[r²SCAN] Gd₇O₁₂ [R-3, #148]: average atomic basin volume of gadolinium from Bader analysis = 14.5 Å³, average atomic basin volume of oxygen from Bader analysis = 14.8 Å³
[r2SCAN+rVV10] C₉H₉N₃O₅ [P-1, #2]: average atomic basin volume of carbon from Bader analysis = 9.0 Å³, average atomic basin volume of hydrogen from Bader analysis = 5.8 Å³, average atomic basin volume of oxygen from Bader analysis = 16.3 Å³, average atomic basin volume of nitrogen from Bader analysis = 8.9 Å³
[r²SCAN] SrPdAgSn₂ [I-4m2, #119]: average atomic basin volume of strontium from Bader analysis = 20.6 Å³, average atomic basin volume of palladium from Bader analysis = 24.7 Å³, average atomic basin volume of silver from Bader analysis = 23.3 Å³, average atomic basin volume of tin from Bader analysis = 27.4 Å³
[r2SCAN+rVV10] C₁₉H₁₂ClF₃O₃ [P-1, #2]: average atomic basin volume of carbon from Bader analysis = 9.9 Å³, average atomic basin volume of hydrogen from Bader analysis = 5.6 Å³, average atomic basin volume of oxygen from Bader analysis = 15.4 Å³, average atomic basin volume of chlorine from Bader analysis = 31.5 Å³, average atomic basin volume of fluorine from Bader analysis = 15.1 Å³